Q: What does r2SCAN+U give for NaLaFeWO6 in P21?
A: The C46 is 0.4 GPa.

Task: estimate the r2SCAN result for monoclinic La2WO6 in P2_1/c, #14.
Answer: C46 4.3 GPa